DFT results

O impurity at the Sigma 11 (113) symmetric tilt boundary about [11̄0] in fcc Ir, one solute atom per 0.86 nm² | r2SCAN (remark: this method missed its lab check) | solute segregation energy to the lowest-energy site from a substitutional site in bulk Ir (negative if bound) -0.61 eV